Within r2SCAN+rVV10, BiAsO3 (P21/c) (at 300 K) is found to have a lattice thermal conductivity along the a axis within a single 100 nm grain of 2.3 W/(m K), a single-grain lattice thermal conductivity κl (b axis, 100 nm grain) of 1.2 W/(m K) and a c-axis lattice thermal conductivity of a single 100 nm grain of 2.0 W/(m K).

Within r²SCAN, Ce2CdO2Se2 (P42/nmc) (at 600 K) is found to have a lattice thermal conductivity along the a axis within a single 100 nm grain of 2.4 W/(m K), a single-grain lattice thermal conductivity κl (b axis, 100 nm grain) of 2.4 W/(m K) and a c-axis lattice thermal conductivity of a single 100 nm grain of 0.53 W/(m K).

CsNdHgSe3 (Cmcm, no. 63) (calculated at 300 K) was studied in r2SCAN+rVV10, where its lattice thermal conductivity along the a axis within a single 100 nm grain equals 1.1 W/(m K), its single-grain lattice thermal conductivity κl (b axis, 100 nm grain) equals 0.34 W/(m K) and its c-axis lattice thermal conductivity of a single 100 nm grain equals 0.80 W/(m K).

Within r2SCAN+rVV10, LaCuSe2 (P21/c) (at 300 K) is found to have a lattice thermal conductivity along the a axis within a single 100 nm grain of 0.60 W/(m K), a single-grain lattice thermal conductivity κl (b axis, 100 nm grain) of 0.49 W/(m K) and a c-axis lattice thermal conductivity of a single 100 nm grain of 1.1 W/(m K).